formula, space group, case, theory, E_surf [J/m2]
Ba2F5, Ibam, "(010) surface, ending in F over Ba", r²SCAN, 0.37
Ca2Ir5B4, Fmmm, "(010) surface, ending in half a plane of Ca2Ir over 2 B", r²SCAN, 1.77
orthorhombic FeBaF4(110) surface, "Cmc21, #36", "top layer F, then Ba", r²SCAN+U, 0.61
orthorhombic cesium tellurate (Cs2TeO4), "Pnma, #62", "(010) surface, top layer O, then Cs2TeO2", r²SCAN, 0.22
GdZnTl, P63/mmc, "(10-10) surface, ending in ZnTl over 2 Gd", r²SCAN, 1.20
monoclinic rubidium ozonide (RbO3), "P21/c, #14", "(010) surface, top layer O, then O and Rb2O2", r²SCAN, 0.18
Ag2MgSnSe4, I-42m, "(001) surface, ending in half a plane of Ag over 2 Se", r²SCAN+rVV10, 0.34
trigonal Ti3O(10-10) surface, "P-31c, #163", "top layer Ti4O, then Ti4O2", r²SCAN, 2.32
orthorhombic AlPd4Ni(010) surface, "Cmmm, #65", "top layer 2 Pd, then NiAl", r²SCAN, 1.58
triclinic Ba3Ge2B6O16(010) surface, "P-1, #2", "top layer Ba, then O", r²SCAN, 0.74
tetragonal yttrium pyrogermanate (Y2Ge2O7), "P43212, #96", "(001) surface, top layer a half-occupied layer of Y2Ge2O2, then O", r²SCAN, 1.18
TiVO4, C2/m, "(110) surface, ending in O over O and V", r²SCAN+U, 0.87
trigonal InMg2Sc3(10-12) surface, "P-3m1, #164", "top layer InMg2Sc3, then InMg2Sc3", r²SCAN, 1.13
tetragonal ZnLaSbO(101) surface, "P4/nmm, #129", "top layer La, then ZnO", r²SCAN, 0.68
FeSi, Pm-3m, "(111) surface, ending in half a plane of Fe over Si", r²SCAN, 2.46
hexagonal NiDyP(0001) surface, "P63/mmc, #194", "top layer a half-occupied layer of Dy, then P", r²SCAN, 1.98